Computed values

Calculations on AsSSc2 (space group R-3m, No. 166) with HSE06 hybrid DFT yield a formation energy of -1.84 eV atom⁻¹.